Simulation summary

When Sb2OS2 (space group P4/nmm) is calculated with G0W0 from r²SCAN (with r²SCAN's spin-orbit coupling added), the calculated least direct gap by G0W0 with spin-orbit coupling is 0.23 eV and the calculated excess of the least direct gap over the band gap by G0W0 with spin-orbit coupling is 0.00 eV.

We ran r²SCAN on monoclinic palladium selenide Pd3Se4 (space group C2/m) and found that its formation energy is -0.29 eV/atom.

When the (110) facet of monoclinic B1 Ba1 F5 (space group P2_1/m) is calculated with r²SCAN, the surface energy is 0.35 J/m2.

We ran r²SCAN+U on monoclinic Cu1 O8 P2 V1 (space group P2_1/m) and found that its formation energy is -2.19 eV/atom.